DFT results

PtAg3 in Pm-3m, lithium atom occupying a silver lattice site, 1 in 24 by r2SCAN → substitution energy E_sub -0.79 eV